With PBE+D3(BJ), we obtain for 1T-SnSe₂ in P-3m1, #164 (-0.75% uniaxial strain along [1-100]) (remark: without LO-TO splitting) a top zone-centre optical mode of 242 cm-1.
With MS2, we obtain for monoclinic Hf₂ZrNiSi₄ in Pm, #6 (+2% uniaxial strain along [010], other dimensions held) an electronic density of states near the Fermi level (within about 0.2 eV) of 0.478 states/eV per atom.
With r2SCAN+SOC, we obtain for hexagonal Mg₆GaSb in P-6m2, #187 a calculated band-gap energy of 0.00 eV.
With LDA, we obtain for InBNAs in P3m1 an E_f of -0.20 eV atom⁻¹.
With PBE, we obtain for tetragonal NbZr₂CGe₂ in I-4m2, #119 (remark: doubtful) an electronic density of states near the Fermi level (within about 0.2 eV) of 0.632 states/eV per atom.
Calculations on tetragonal YScGaN₃ in I4mm, #107 with PBEsol (remark: doubtful) yield a m_e* of 0.26 m0.
Calculations on MoSiC2 in P3m1 (+3% biaxial strain in the (10-10) plane, other dimensions held) with r2SCAN (remark: doubtful: the average over energy may be far from the value at the Fermi level itself, and can even change the other way) yield an electronic density of states near the Fermi level (within about 0.2 eV) of 0.294 states/eV per atom.
With PBEsol, we obtain for trigonal BeHgZn₆S₈ in P3m1, #156 a m_e* of 0.20 m0.
With EAM (force field), we obtain for Al3Fe in Pm-3m a polycrystalline longitudinal sound velocity of 6.965 km/s, a polycrystalline shear wave velocity of 3.553 km/s and an elastic Debye temperature θ_D of 474.9 K.
Calculations on tetragonal InBN₂ in P-4m2, #115 (+1.5% uniaxial strain along [110], other dimensions held) with PET-MAD-S 1.6 (machine-learned potential) (remark: without LO-TO splitting) yield a top zone-centre optical mode of 890 cm-1.
Calculations on trigonal RuMo₂Si₆ in P-3m1, #164 (on the lattice of RuCo2Si6) with r2SCAN yield an electronic density of states near the Fermi level (within about 0.2 eV) of 0.583 states/eV per atom.
Calculations on trigonal Sn₃Se₄Te₂ in P-3m1, #164 with PBE yield an electronic density of states near the Fermi level (within about 0.2 eV) of 0.271 states/eV per atom.